Calculated properties

| Crystal | Space group | Case | Functional | Remark | Result | expt. |
|---|---|---|---|---|---|---|
| Ba3GeO5 | P-43m | Al substituting for Ge, 1 in 4 | r2SCAN meta-GGA | - | a 5.551 Å; ⟨d⟩ from the doped site to its 4 NNs 1.784 Å; change in cell volume per atom -0.993 % | - |
| MgZn2SSe2 | Cm | As substituting for Se (site 3 of 4), 1 in 8 | r2SCAN meta-GGA | - | a 20.92 Å; lattice parameter b 4.001 Å; lattice parameter c 6.894 Å; ⟨d⟩ from the doped site to its 4 NNs 2.433 Å; change in cell volume per atom -0.092 % | - |
| MgScTiS$_4$ | Imma, #74 | substitutional Sn impurity at the Ti site, 1/4 substitution | r2SCAN meta-GGA | - | a 7.525 Å; lattice parameter b 7.488 Å; lattice parameter c 10.55 Å; ⟨d⟩ from the doped site to its 6 NNs 2.672 Å; change in cell volume per atom 2.152 % | - |
| MgY$_6$Ru$_5$ | Immm, #71 | - | r2SCAN meta-GGA | - | a 4.883 Å; lattice parameter b 6.919 Å; lattice parameter c 14.52 Å; crystallographic density D$_x$ 7.199 g/cm³; mean nearest-neighbor separation 2.930 Å; smallest interatomic separation 2.906 Å | - |
| Ta$_3$Nb$_5$C$_4$N$_4$ | Cm, #8 | - | r2SCAN meta-GGA | - | a 10.01 Å; lattice parameter b 4.423 Å; lattice parameter c 8.894 Å | - |
| MnFe$_2$Pt$_2$Ni$_5$ | P4mm, #99 | substitutional Ga impurity at the Ni site (site 5 of 5), doped with 5% gallium | DFT (PBEsol) | - | a 2.616 Å; lattice parameter c 17.46 Å; ⟨d⟩ from the doped site to its 12 NNs 2.604 Å; change in cell volume per atom 0.643 % | - |
| Tl$_2$Po | P3, #143 | - | r²SCAN+rVV10 | - | a 8.485 Å; lattice parameter c 5.090 Å | - |
| Sn5Ge3O8 | Pmm2 | - | r²SCAN+rVV10 | - | a 5.234 Å; lattice parameter b 5.241 Å; lattice parameter c 9.261 Å; crystallographic density D$_x$ 6.140 g/cm³; mean nearest-neighbor separation 2.110 Å; average interlayer spacing 9.261 Å | - |
| InAl$_3$P$_3$Sb | Cm, #8 | - | r2SCAN meta-GGA | - | a 7.021 Å; lattice parameter b 4.058 Å; lattice parameter c 13.40 Å; crystallographic density D$_x$ 3.571 g/cm³; mean nearest-neighbor separation 2.435 Å; mean interatomic distance between aluminum and its 4 nearest neighbouring atoms 2.485 Å | - |
| ScTaN$_2$ | P6$_3$/mmc, #194 | - | DFT (PBEsol) | - | a 3.048 Å; lattice parameter c 10.52 Å | a = 3.053, c = 10.569 Å (ScMN2-type (inverse MAX phase), powder X-ray diffraction) |
| GaAl$_4$B$_3$N$_8$ | Cm, #8 | - | r2SCAN meta-GGA | - | a 10.75 Å; lattice parameter b 2.908 Å; lattice parameter c 10.16 Å | - |
| AgZn$_2$InS$_4$ | I$\bar{4}$2m, #121 | substitutional Cu impurity at the Zn site, 1/10 substitution | r2SCAN meta-GGA | - | a 5.596 Å; lattice parameter c 11.15 Å; ⟨d⟩ from the doped site to its 4 NNs 2.311 Å; change in cell volume per atom -0.465 % | - |
| antiperovskite Sr$_3$SnO | Pm$\bar{3}$m, #221 | substitutional Ag impurity at the Sr site, 1/24 substitution | r2SCAN meta-GGA | - | a 5.141 Å; ⟨d⟩ from the doped site to its 2 NNs 2.837 Å; change in cell volume per atom -0.381 % | - |
| CaPd$_2$Sn | P6$_3$/mmc, #194 | substitutional Zn impurity at the Sn site, 1/8 substitution | r2SCAN meta-GGA | - | a 4.540 Å; lattice parameter c 9.241 Å; ⟨d⟩ from the doped site to its 6 NNs 2.656 Å; change in cell volume per atom -1.159 % | - |
| alpha-NiMoO$_4$ | - | substitutional H impurity at the O site (site 5 of 5), 1/16 substitution | HSE06 hybrid DFT | - | a 9.617 Å; lattice parameter b 8.662 Å; lattice parameter c 7.707 Å; ⟨d⟩ from the doped site to its 2 NNs 1.894 Å; change in cell volume per atom -0.638 % | - |
| LiAuS$_2$ | C2/m, #12 | substitutional P impurity at the S site, doped with 5.56% phosphorus | DFT (PBEsol) | doubtful | a 7.732 Å | - |
| ZrCd | P4/nmm, #129 | - | r2SCAN meta-GGA | - | a 3.114 Å; lattice parameter c 9.003 Å | a = 3.124, c = 8.75 Å (B11) |
| HfZrNb$_2$N$_4$ | P3m1, #156 | - | r2SCAN meta-GGA | - | a 3.065 Å; lattice parameter c 11.03 Å | - |
| La2Ir4InAs3 | P-4m2 | Si substituting for As (8-fold site), 1 in 12 | r2SCAN meta-GGA | - | a 4.209 Å; lattice parameter c 10.86 Å; ⟨d⟩ from the doped site to its 8 NNs 2.763 Å; change in cell volume per atom -0.366 % | - |
| Cu$_2$ZnSiSe$_2$Te$_2$ | Fmm2, #42 | - | DFT (PBEsol) | - | a 8.049 Å; lattice parameter b 8.161 Å; lattice parameter c 11.35 Å | - |
| Pt$_5$Al | P4/mmm, #123 | - | r2SCAN meta-GGA | - | a 2.795 Å; lattice parameter c 11.47 Å | - |
| Ba$_2$LaNbO$_6$ | C2/m, #12 | substitutional Ca impurity at the Ba site, 1/6 substitution | r2SCAN meta-GGA | - | a 10.42 Å; lattice parameter b 6.089 Å; lattice parameter c 6.081 Å; ⟨d⟩ from the doped site to its 5 NNs 2.443 Å; change in cell volume per atom -2.015 % | - |
| Pd$_6$Al$_5$ | Immm, #71 | - | r2SCAN meta-GGA | - | a 4.294 Å; lattice parameter b 5.892 Å; lattice parameter c 12.89 Å; crystallographic density D$_x$ 7.878 g/cm³; mean nearest-neighbor separation 2.592 Å; smallest interatomic separation 2.578 Å | - |
| LaVNiP$_2$ | I$\bar{4}$m2, #119 | - | DFT (PBEsol) | - | a 3.824 Å; lattice parameter c 11.34 Å | - |